Calculations on the reaction Mo(PhEt)2 → Mo(PhEt)* + PhEt* (Mo(PhEt)2 = bis(ethylbenzene)molybdenum) on Cu(111) (clean surface) (1.48 nm² cell) with rev-vdW-DF2//r2SCAN+rVV10 (remark: not checked against measurements; a structure isn't fully relaxed) yield a reaction energy from the separated reactants to the adsorbed products of -1.09 eV. Calculations on the reaction O-H* + HfCl4 → O-HfCl3* + HCl at a full inhibitor layer of CF3C2H4SH (bound by CF3C2H4SH + OH* → C3H4SF3* + H2O; 3.3 per nm²) on a-HfO2 slab with 6.7 surface OH per nm² (1.19 nm² cell) with HSE06-D3(BJ)//r2SCAN+rVV10 (remark: not checked against measurements; one patch of a glass that a learned potential made) yield a reaction energy from the separated reactants to the adsorbed products of -1.04 eV. With r2SCAN+rVV10, we obtain for the reaction MoCl5 → MoCl4* + Cl* at a full inhibitor layer of ethanethiol (bound by EtSH → C2H5S* + ½ H2; 5.0 per nm²), less one molecule per cell, on pristine (100) surface of TiN (1.78 nm² cell) (remark: not checked against measurements) a reaction energy from the separated reactants to the adsorbed products of -3.46 eV. Calculations on the reaction AlMe2(OiPr) → AlC4H10O* + CH3* (AlMe2(OiPr) = isopropoxodimethylaluminium) at a full inhibitor layer of butanethiol (bound by BuSH → C4H9S* + ½ H2; 6.1 per nm²), less one molecule per cell, on W(110) (clean surface) (1.48 nm² cell) with r2SCAN+rVV10 (remark: not checked against measurements; the inhibitors move aside, over an unknown barrier; the reference layer relaxed to a lower form) yield a reaction energy from the separated reactants to the adsorbed products of -0.72 eV. With rev-vdW-DF2//r2SCAN+rVV10, we obtain for the reaction O-H* + HfCl4 → O-HfCl3* + HCl at a full inhibitor layer of phenylphosphonic acid (bound by PhPO3H2 + OH* → PC6H6O3* + H2O; 3.4 per nm²) on amorphous SiO2 with 4.1 OH per nm² (1.45 nm² cell) (remark: not checked against measurements; a surface atom is drawn up, over an unknown barrier; one patch of a glass that a learned potential made; the slab has a lower form) a net reaction energy with reactants and products at infinite separation of -0.21 eV. With optB88-vdW//r2SCAN+rVV10, we obtain for the reaction Ta(NtBu)(NMe2)3 → C10H26N4Ta* + H* (by C-H scission; Ta(NtBu)(NMe2)3 = (tert-butylimido)tris(dimethylamido)tantalum) at a full inhibitor layer of butanethiol (bound by BuSH → C4H9S* + ½ H2; 5.7 per nm²), less one molecule per cell, on Ru(0001) (clean surface) (1.57 nm² cell) (remark: not checked against measurements) a reaction energy from the separated reactants to the adsorbed products of 1.07 eV. With rev-vdW-DF2//r2SCAN+rVV10, we obtain for the reaction O-H* + Ru(EtCp)2 → O-Ru(EtCp)* + EtCpH (Ru(EtCp)2 = bis(ethylcyclopentadienyl)ruthenium) at a full inhibitor layer of aniline (bound by aniline + OH* → C6H6N* + H2O; 2.7 per nm²), less one molecule per cell, on amorphous MoO3 with 4.1 OH per nm² (a model of molybdenum's native oxide) (1.46 nm² cell) (remark: not checked against measurements; one patch of a glass that a learned potential made) a net reaction energy with reactants and products at infinite separation of 1.23 eV. Calculations on the reaction WCl5 → WCl4* + Cl* on Mo(110) (clean surface) (1.12 nm² cell) with RPBE//r2SCAN+rVV10 (remark: not checked against measurements; a structure isn't fully relaxed) yield a reaction energy to the adsorbed products relative to the separated reactants (annealed surface) of -4.48 eV.